First-principles data

wurtzite aluminum nitride in P63mc, vacancy–zinc complex (VAl–ZnAl), net charge -1, electron spin 3/2, roughly Cs local symmetry
functional: DD-PBE0 on HSE06 geometries
total spin population on the Al atoms: 0.02 electrons
total spin population on the N atoms: 2.97 electrons
total spin population on the Zn atoms: 0.01 electrons

a-Ga-Zn-O (cation ratio Ga:Zn = 2:1), O atom (bonded to 3 Ga; 3.55 Å from the defect) at interstitial H (charge -1; as H on metal; nearest metals Ga at 1.5 Å, Ga at 3.3 Å, Zn at 3.3 Å, Ga at 3.3 Å and Ga at 3.4 Å)
functional: r2SCAN
remark: not checked against measurements; a learned potential made the glass; usually not the lowest form at this charge; includes a lasting rearrangement of the glass; without the cell's charged background, about 0.2 eV higher per unit of positive charge; with the core hole its sign may differ
O 1s BE shift (initial state only) vs. mean O BE of the defect-free film: -0.24 eV
change in the atom's initial-state O 1s binding energy on introducing the defect: -0.53 eV

K on Cu's site in amorphous Cu50Zr50, mean over sites
functional: RPBE on r2SCAN geometries
remark: not checked against measurements; a learned potential made the glass
substitution energy with bulk K and bulk Cu as reference states: 4.21 eV

gas-phase protolysis MoH2(EtCp)2 + HCl → MoH2(EtCp)Cl + EtCpH, EtCpH: 1-ethylcyclopentadiene
functional: transition-state theory with Eckart tunneling on ωB97M-V//ωB97X-D3(BJ)
remark: this method missed its lab check on rates
log10 k at 100 °C (high-pressure limit, k in cm³ molecule⁻¹ s⁻¹): -29.9
log10 k at 200 °C (high-pressure limit, k in cm³ molecule⁻¹ s⁻¹): -26.5
log10 k at 300 °C (high-pressure limit, k in cm³ molecule⁻¹ s⁻¹): -24.3
log10 k at 400 °C (high-pressure limit, k in cm³ molecule⁻¹ s⁻¹): -22.7

silicon in Fd-3m, Se_Si at the 60° perfect dislocation, Burgers vector 1/2⟨110⟩, line along ⟨110⟩, glide plane (111), core structure: glide set, with a 5/7 ring and its core atoms paired along the line, one defect per 15.4 Å of line
functional: r2SCAN
shortest interatomic distance to Se at the core in charge state 0: 2.32 Å
q_Löwdin(Se) at the dislocation core, defect charge q = 0: -0.07 e
distance r from the core center, most stable site, charge state 0: 0.8 Å
ΔV/V (Voronoi) of its most favorable site in the clean core (q = 0): 2.6 %

atomic Cl adsorbed on Si-terminated TaSi2(10-12) precovered with 5.2 Cl per nm², lateral cell area: 1.53 nm²
functional: optB88-vdW//rev-vdW-DF2
remark: the same calculation in rev-vdW-DF2 missed its lab check on clean surfaces
adsorption energy E_ads (negative = bound): -3.56 eV
ΔE_ads relative to the clean surface (positive = weaker adsorption): 0.01 eV

clean (100)-oriented TiN surface, I atom (bonded to Ti of the surface) of reacted HI (split into I (on Ti) and H (on Ti)), adsorption density 0.86 nm⁻²
functional: PBEsol ΔSCF on r2SCAN+rVV10 geometries
remark: not checked against measurements; other products may be lower
I 3d5/2 binding energy shift relative to I bonded to H in gas-phase HI (work function of the adsorbate-free surface added): -5.68 eV

silicon-rich hydrogenated amorphous silicon nitride (SiN:H) with 13% H (modelled as Si52N56H16), one N2 molecule, at one cell's bottleneck, centred 1.81 Å from the nearest atom of the undisturbed glass, closest contact N to N 2.21 Å
functional: rev-vdW-DF2 on r2SCAN+rVV10 geometries
remark: not checked against measurements; the glass is a bond-switching model; for the intact gas, which may also react with the glass; the gas reacts beyond the saddle; the gas is partly an ion, which semilocal DFT favours
permeation activation energy E_P (maximum along the most favorable pathway through the glass, measured from the free gas): 4.05 eV
diffusion energy barrier ΔE_diff (top of the easiest pathway through the glass, with the lowest-energy site as zero): 4.19 eV

reaction Ni(Me-amd)* + H* → Ni* + HMe-amd* on Ni/Si-terminated NiSi(010) (axes b < a < c), HMe-amd: N,N'-dimethylacetamidine, Me-amd: N,N'-dimethylacetamidinate
functional: harmonic transition-state theory on RPBE//rev-vdW-DF2
remark: the saddle is only one stage's, and another may be higher; DFT didn't follow the whole path
common logarithm of the rate constant of the forward reaction in s⁻¹ per site, at 200 °C and unit coverages: 2.2
common logarithm of the rate constant of the forward reaction in s⁻¹ per site, at 300 °C and unit coverages: 4.2
common logarithm of the rate constant of the forward reaction in s⁻¹ per site, at 400 °C and unit coverages: 5.5
common logarithm of the rate constant of the back reaction in s⁻¹ per site, at 300 °C and unit coverages: 8.7

first transition state in the aqueous cleavage of the Ta-O bond of TaO(OH)2-OTaO(OH)2 (a cluster model of Ta2O5) by NH2OH (by its O), 3 further explicit waters, etchant at 1 mol/L, a path on which the metal first binds the new group; at this point: Ta-O forms and H transfer
functional: ωB97M-V/SMD//B3LYP-D4
Ta-O Wiberg bond order (bond to the leaving group): 0.80
Wiberg index of the developing Ta···O bond: 0.04

bixbyite indium oxide, nitrogen–hafnium complex (NO–HfIn), energetically preferred configuration in each charge state
functional: HSE06
remark: the pair may not be bound; its two charges lie on unlike sites or axes; not checked against measurements
charge-state transition level (+2/+1) referenced to the VBM: 1.43 eV
pressure coefficient of the (+2/+1) charge transition level with respect to the valence band edge: -14 meV/GPa
pressure coefficient of E_C − ε(+2/+1): 51 meV/GPa

initially bare Mo(110), then modified (added Br: 7.2 per nm²), recoil ejection of MoBr from the surface, kick along the outward normal to the group MoBr as a whole with ligands that it shared with its neighbours, which has 10 Mo-Mo, 1 Mo-Br and 2 Br-Mo bonds to the surface and whose Mo lies 2.07 Å below the highest atom, 0.84 nm² cell at 0 K, one trajectory after a recoil of 11.04 eV
functional: r2SCAN molecular dynamics
restoring force on MoBr at 164.98 fs: 1.37 eV/Å
restoring force on MoBr at 207.86 fs: 0.88 eV/Å
restoring force on MoBr at 269.58 fs: 0.65 eV/Å
restoring force on MoBr at 364.18 fs: 0.56 eV/Å